Calculated properties

Hf3TiSb2 (space group Immm, no. 71) / r²SCAN / net magnetic moment μ: 0.00 μB/atom
NaMnBr3 (space group Ama2, no. 40) / r2SCAN+U+rVV10 / net magnetic moment μ: 0.00 μB/atom
NaCe2Br6 (space group P-31m) / r2SCAN+U / net magnetic moment μ: 0.33 μB/atom
Zn4CrSe5 (space group Cm, no. 8) / r²SCAN / net magnetic moment μ: 0.40 μB/atom
CrFePd4 (space group P4/mmm, no. 123) / r²SCAN / net magnetic moment μ: 0.00 μB/atom
Li2CuNpS4 (space group P2/m) / r²SCAN / net magnetic moment μ: 0.00 μB/atom
CoRhCuGe (space group F-43m, no. 216) / r²SCAN / net magnetic moment μ: 0.00 μB/atom
TiIr (space group Cmcm, no. 63) / r²SCAN / net magnetic moment μ: 0.00 μB/atom
KNb8O14 (space group Pbam) / r²SCAN / net magnetic moment μ: 0.04 μB/atom
Heusler Ru2MnSb / r²SCAN / net magnetic moment μ: 0.00 μB/atom
VAl12 (space group Im-3, no. 204) / r²SCAN / net magnetic moment μ: 0.12 μB/atom
Na3Eu2(BO3)3 (space group Amm2) / r²SCAN / net magnetic moment μ: 0.00 μB/atom
Sr2ScTiO6 (space group C2/m, no. 12) / r²SCAN / net magnetic moment μ: 0.10 μB/atom
TiMnIrGa (space group I-4m2) / r²SCAN / net magnetic moment μ: 0.00 μB/atom
Sc2Co17C2 (space group C2/m) / r²SCAN / net magnetic moment μ: 1.37 μB/atom
K3Np2PuSe6 (space group C2/m, no. 12) / r2SCAN+rVV10 / net magnetic moment μ: 1.08 μB/atom